First-principles data

## Pt1 Ti3 Zn2 (P4mm, no. 99)
DFT-PBEsol results
elastic tensor component C33: 188.0 GPa
elastic tensor component C44: 99.79 GPa
isotropically averaged Drude plasma energy: 2.596 eV
intraband plasma energy for polarisation parallel to the basal plane: 3.098 eV
c-axis Drude plasma frequency: 1.015 eV
bulk resistivity × MFP, directional mean: 18.50 10⁻¹⁶ Ω m²

## Cu1 V3 (Pm3̄n, no. 223)
DFT (LDA) results
remark: doubtful
bulk elastic modulus: 211 GPa

## Nb2CuC (P63/mmc)
r²SCAN+SOC results
average DOS within approximately ±0.2 eV of the Fermi level: 0.642 states/eV per atom

## Pb1 Si1 Sn2 (P3m1, no. 156), at a pressure of 4.5 GPa
r²SCAN+SOC results
average volume per atom: 30 Å³/atom

## Al1 As4 B1 Ga1 In1 (Pm, no. 6)
PET-OMAD-S (machine-learned potential) results
formation energy: -0.1 eV per atom

## CaF2-type PtAl₂, -2.4% [111] uniaxial strain
MEAM (force field) results
lowest Γ-point phonon frequency excluding acoustic modes (imaginary reported as negative): 333.7 cm^-1

## Ba3 O1 Zn1 (Pm3̄m, no. 221)
DFT-HSE06 results
bulk elastic modulus: 30 GPa

## Au1 Cl1 Cs1 Rb1 (F4̄3m, no. 216)
DFT-PBEsol results
average volume per atom: 34 Å³/atom